First-principles data

compound & symmetry & system & functional & result \\
\hline
Mn3FeN3 & P63/mmc & - & r2SCAN meta-GGA & distance between the nearest iron and nitrogen atoms 1.89 Å; distance between the nearest manganese and nitrogen atoms 1.97 Å \\
La₄RuAg & C2/c, no. 15 & 99Ru Mössbauer resonance & r2SCAN meta-GGA & δ(Ru) relative to metallic Ru 0.32 mm/s; Ru Mössbauer quadrupole coupling constant e²qQ -0.68 mm/s; electric field gradient (EFG) Vzz at ruthenium nuclei -8.83 ×10²¹ V/m²; EFG asymmetry parameter η at the Ru site 0.54 \\
La₃Cu₂Si₃ & Cmcm, no. 63 & - & r2SCAN meta-GGA & electric field gradient (EFG) Vzz at copper nuclei 7.39 ×10²¹ V/m²; EFG asymmetry parameter η at the Cu site 0.13; magnitude of e²qQ/h at the Cu site 39.3 MHz; maximum copper nuclear quadrupole resonance (NQR) frequency 19.7 MHz \\
MoCr₃N & Pm3̄m, no. 221 & - & r2SCAN meta-GGA & reflection dip wavelength λ_dip 490 nm; minimum reflectance of the dip 55 % \\